Calculated properties

* Ni(110) + 5.9 H/nm² (adsorbed on the bare surface), 0.68 nm^2 surface supercell: r2SCAN+rVV10 (remark: from a provisional projection; its electronic state is in doubt) ICOHP(H-Ni), mean for added H bonded to 3 Ni -1.56 eV, mean H-Ni bond order (ICOBI) for added H bonded to 3 Ni 0.21
* H-covered NiAl(110) at a coverage of 17.3 H atoms/nm², starting from the clean surface, 0.92 nm^2 surface supercell: r2SCAN+rVV10 (remark: from a provisional projection) mean H-Ni ICOHP (added H bonded to 1 Al and 1 Ni) -1.66 eV, mean H-Ni bond order ICOBI (added H bonded to 1 Al and 1 Ni) 0.23, mean H-Al ICOHP (added H bonded to 1 Al and 1 Ni) -2.98 eV, mean H-Al bond order ICOBI (added H bonded to 1 Al and 1 Ni) 0.38